Simulation summary

Task: estimate the DFT-HSE06 result for AsHMgRa (space group P3m1) (remark: without LO-TO splitting).
Answer: maximum zone-center phonon frequency (no LO-TO splitting) 1018 1/cm